AlCr2 (space group I4/mmm, #139) (at 600 K) was studied in r²SCAN, where its frequency ω at which the normalized cumulative κL reaches 50% equals 175 cm^-1 and its frequency ω at which the normalized cumulative κL reaches 90% equals 248 cm^-1.
FeSe4V2 (space group Cm, #8) (at 600 K) was studied in r²SCAN, where its frequency ω at which the normalized cumulative κL reaches 50% equals 52 cm^-1 and its frequency ω at which the normalized cumulative κL reaches 90% equals 132 cm^-1.
Within r²SCAN, AlS7VY3 (space group P6_3, #173) (at 600 K) is found to have a frequency ω at which the normalized cumulative κL reaches 50% of 45 cm^-1 and a frequency ω at which the normalized cumulative κL reaches 90% of 134 cm^-1.
CuOSbSe2Sr (space group P2_1/m, #11) (at 300 K) was studied in r²SCAN, where its frequency ω at which the normalized cumulative κL reaches 50% equals 34 cm^-1 and its frequency ω at which the normalized cumulative κL reaches 90% equals 104 cm^-1.